| compound | space group | system | theory | remark | CQ(⁴⁷Ti) [MHz] |
|---|---|---|---|---|---|
| rutile titanium dioxide | P42/mnm, #136 | nickel substituting for titanium, charge +1, spin 1/2, about C1 symmetry, nucleus: Ti with 6 O at 1.80 to 2.19 Å, 2.19 Å from the atom with the most spin | r2SCAN on HSE06 geometries | not checked against measurements; this charge is never the stable one; the ground state is unsure | 31.7 |